DFT results

An O atom (neighbours Zn at 1.96 Å (which has 4 O), Zn at 2.02 Å (4 O), Zn at 2.08 Å (3 O), In at 2.26 Å (6 O); 2.35 Å from the defect) at an O vacancy (charge 0; the missing O was bonded to 4 Zn; nearest metals Zn at 1.6 Å, Zn at 1.6 Å, Zn at 1.7 Å, Zn at 2.1 Å and Ga at 3.5 Å) in amorphous oxide with a metal composition of In:Ga:Zn = 5:1:6 was studied in r²SCAN with a full core hole (remark: such values missed their lab check; a learned potential made the glass), where its shift of the onset of the O K-edge absorption (relative to the same atom without the defect) equals -0.03 eV and its shift of the centroid of the O K-edge absorption (relative to the same atom without the defect) equals 0.04 eV.
Within r²SCAN with half a core hole, an O atom (of a hydroxyl; neighbours Zn at 2.00 Å (which has 5 O), In at 2.18 Å (6 O), In at 2.25 Å (6 O); H at 1.007 Å; 1.01 Å from the defect) at interstitial H (charge +1; as a hydroxyl; nearest metals Ga at 2.4 Å, In at 2.5 Å, Zn at 2.6 Å, In at 2.6 Å and Zn at 3.0 Å) in amorphous oxide with a metal composition of In:Ga:Zn = 2:1:1 (remark: such values missed their lab check; a learned potential made the glass) is found to have a shift of the onset of the O K-edge absorption (relative to the same atom without the defect) of 1.81 eV and a shift of the centroid of the O K-edge absorption (relative to the same atom without the defect) of 1.62 eV.
Within r²SCAN with half a core hole, an O atom (neighbours Ga at 2.04 Å (which has 5 O), In at 2.14 Å (5 O), Zn at 2.18 Å (4 O), In at 2.29 Å (6 O); 2.96 Å from the defect) at an O vacancy (charge +2; the missing O was bonded to 4 In; nearest metals In at 2.2 Å, In at 2.6 Å, In at 2.7 Å, In at 3.1 Å and In at 3.6 Å) in amorphous In-Ga-Zn oxide (In:Ga:Zn = 3:1:1) (remark: such values missed their lab check; a learned potential made the glass) is found to have a shift of the onset of the O K-edge absorption (relative to the same atom without the defect) of -0.17 eV and a shift of the centroid of the O K-edge absorption (relative to the same atom without the defect) of -0.44 eV.
An O atom (of a hydroxyl; neighbours In at 2.18 Å (which has 6 O), In at 2.29 Å (6 O), In at 2.56 Å (6 O); H at 0.975 Å; 0.97 Å from the defect) at interstitial H (charge +1; as a hydroxyl; nearest metals Zn at 2.5 Å, In at 2.6 Å, In at 2.7 Å, In at 2.9 Å and In at 3.1 Å) in non-crystalline In-Zn oxide of metal composition In:Zn = 5:1 was studied in r²SCAN with a full core hole (remark: such values missed their lab check; a learned potential made the glass), where its shift of the onset of the O K-edge absorption (relative to the same atom without the defect) equals 1.88 eV and its shift of the centroid of the O K-edge absorption (relative to the same atom without the defect) equals 0.94 eV.
Within r²SCAN with a full core hole, an O atom (neighbours In at 2.06 Å (which has 4 O), In at 2.16 Å (5 O), Zn at 2.16 Å (4 O), In at 2.34 Å (6 O); 2.42 Å from the defect) at an O vacancy (charge +2; the missing O was bonded to 2 In and 2 Zn; nearest metals Zn at 1.9 Å, Zn at 2.3 Å, In at 2.3 Å, In at 3.0 Å and Zn at 3.3 Å) in low-density amorphous InGaZnO4 (4.75 g/cm³) (remark: such values missed their lab check; a learned potential made the glass; the structure isn't a minimum in HSE06; includes a lasting rearrangement of the glass) is found to have a shift of the onset of the O K-edge absorption (relative to the same atom without the defect) of -0.37 eV and a shift of the centroid of the O K-edge absorption (relative to the same atom without the defect) of -0.43 eV.
Within r²SCAN with half a core hole, an O atom (of a hydroxyl; neighbours Ga at 1.92 Å (which has 4 O), Zn at 2.01 Å (4 O), Zn at 2.18 Å (4 O); H at 0.985 Å; 0.98 Å from the defect) at interstitial H (charge +1; as a hydroxyl; nearest metals Ga at 2.4 Å, Zn at 2.5 Å, Ga at 2.7 Å, Ga at 2.8 Å and Zn at 2.8 Å) in non-crystalline Ga-Zn oxide of metal composition Ga:Zn = 2:1 (remark: such values missed their lab check; a learned potential made the glass) is found to have a shift of the onset of the O K-edge absorption (relative to the same atom without the defect) of 2.52 eV and a shift of the centroid of the O K-edge absorption (relative to the same atom without the defect) of 1.32 eV.
Within r²SCAN with half a core hole, an O atom (neighbours Ga at 1.86 Å (which has 4 O), Ga at 1.91 Å (3 O), Zn at 1.99 Å (4 O); 2.02 Å from the defect) at an O vacancy (charge 0; the missing O was bonded to 1 Ga and 3 Zn; nearest metals Ga at 1.4 Å, Zn at 2.0 Å, Zn at 2.4 Å, Zn at 2.5 Å and Ga at 3.4 Å) in non-crystalline Ga-Zn oxide of metal composition Ga:Zn = 1:2 (remark: such values missed their lab check; a learned potential made the glass; includes a lasting rearrangement of the glass) is found to have a shift of the onset of the O K-edge absorption (relative to the same atom without the defect) of -0.68 eV and a shift of the centroid of the O K-edge absorption (relative to the same atom without the defect) of -0.39 eV.
Within LAK with a full core hole on r²SCAN geometries, an O atom (neighbours Zn at 1.91 Å (which has 4 O), In at 2.06 Å (5 O), In at 2.14 Å (4 O); 3.15 Å from the defect) at an O vacancy (charge 0; the missing O was bonded to 1 In and 3 Zn; nearest metals In at 1.4 Å, Zn at 1.9 Å, Zn at 2.0 Å, Zn at 2.2 Å and Zn at 3.2 Å) in amorphous oxide with a metal composition of In:Ga:Zn = 2:1:3 (remark: such values missed their lab check; a learned potential made the glass) is found to have a shift of the onset of the O K-edge absorption (relative to the same atom without the defect) of -0.68 eV and a shift of the centroid of the O K-edge absorption (relative to the same atom without the defect) of 0.00 eV.
Within LAK with a full core hole on r²SCAN geometries, an O atom (neighbours Ga at 1.82 Å (which has 3 O), Ga at 1.84 Å (4 O); 2.78 Å from the defect) at an O vacancy (charge 0; the missing O was bonded to 1 In and 2 Ga; nearest metals Ga at 1.6 Å, Ga at 1.7 Å, In at 2.0 Å, Ga at 3.0 Å and Ga at 3.3 Å) in amorphous In-Ga-Zn oxide (In:Ga:Zn = 1:4:1) (remark: such values missed their lab check; a learned potential made the glass) is found to have a shift of the onset of the O K-edge absorption (relative to the same atom without the defect) of -0.76 eV and a shift of the centroid of the O K-edge absorption (relative to the same atom without the defect) of 0.12 eV.
Within r²SCAN with half a core hole, an O atom (neighbours Ga at 1.83 Å (which has 4 O), Ga at 1.87 Å (4 O), Ga at 2.18 Å (6 O); 2.01 Å from the defect) at an O vacancy (charge +2; the missing O was bonded to 2 Ga and 1 Zn; nearest metals Zn at 1.6 Å, Ga at 2.2 Å, Ga at 2.6 Å, Zn at 3.2 Å and Ga at 3.3 Å) in amorphous Ga-Zn oxide (Ga:Zn = 1:1) (remark: such values missed their lab check; a learned potential made the glass; includes a lasting rearrangement of the glass) is found to have a shift of the onset of the O K-edge absorption (relative to the same atom without the defect) of 0.49 eV and a shift of the centroid of the O K-edge absorption (relative to the same atom without the defect) of -0.36 eV.
An O atom (neighbours In at 2.05 Å (which has 6 O), In at 2.12 Å (6 O), In at 2.17 Å (6 O), In at 2.65 Å (5 O); 2.75 Å from the defect) at an O vacancy (charge 0; the missing O was bonded to 2 In and 1 Ga; nearest metals In at 1.6 Å, Ga at 1.7 Å, In at 2.6 Å, In at 3.3 Å and In at 3.6 Å) in non-crystalline In-Ga oxide of metal composition In:Ga = 2:1 was studied in LAK with a full core hole on r²SCAN geometries (remark: such values missed their lab check; a learned potential made the glass), where its shift of the onset of the O K-edge absorption (relative to the same atom without the defect) equals -0.40 eV and its shift of the centroid of the O K-edge absorption (relative to the same atom without the defect) equals -0.01 eV.
An O atom (of a hydroxyl; neighbours Zn at 2.08 Å (which has 5 O), In at 2.16 Å (6 O); H at 0.976 Å; 0.98 Å from the defect) at interstitial H (charge +1; as a hydroxyl; nearest metals In at 2.4 Å, In at 2.4 Å, Ga at 2.4 Å, Zn at 2.6 Å and Zn at 3.2 Å) in amorphous oxide with a metal composition of In:Ga:Zn = 3:1:2 was studied in r²SCAN with half a core hole (remark: such values missed their lab check; a learned potential made the glass), where its shift of the onset of the O K-edge absorption (relative to the same atom without the defect) equals 2.40 eV and its shift of the centroid of the O K-edge absorption (relative to the same atom without the defect) equals 1.23 eV.
An O atom (neighbours Ga at 1.90 Å (which has 5 O), In at 2.04 Å (6 O), In at 2.07 Å (5 O); 3.62 Å from the defect) at an O vacancy (charge 0; the missing O was bonded to 1 In and 2 Ga; nearest metals Ga at 1.4 Å, Ga at 2.0 Å, In at 2.1 Å, Ga at 3.4 Å and Ga at 3.4 Å) in non-crystalline In-Ga oxide of metal composition In:Ga = 1:2 was studied in r²SCAN with half a core hole (remark: such values missed their lab check; a learned potential made the glass), where its shift of the onset of the O K-edge absorption (relative to the same atom without the defect) equals -0.29 eV and its shift of the centroid of the O K-edge absorption (relative to the same atom without the defect) equals 0.49 eV.
Within r²SCAN with a full core hole, an O atom (neighbours In at 2.10 Å (which has 4 O), In at 2.11 Å (5 O), In at 2.17 Å (5 O); 1.89 Å from the defect) at an O vacancy (charge +2; the missing O was bonded to 2 In and 1 Zn; nearest metals In at 2.4 Å, Zn at 2.6 Å, In at 2.8 Å, In at 3.0 Å and In at 3.1 Å) in amorphous In-Zn oxide (In:Zn = 2:1) (remark: such values missed their lab check; a learned potential made the glass) is found to have a shift of the onset of the O K-edge absorption (relative to the same atom without the defect) of -0.25 eV and a shift of the centroid of the O K-edge absorption (relative to the same atom without the defect) of 0.07 eV.